Task: estimate the GGA-PBEsol result for a (11-20) slab of NiPtTe$_2$ in R3m (3.9 Å thick film).
Answer: surface energy per unit area 0.70 J/m^2

Task: estimate the r²SCAN result for a (100) slab of lithium orthoantimonate (Li$_3$SbO$_4$) in I4/mmm (6.2 Å thick film).
Answer: surface energy per unit area 0.78 J/m^2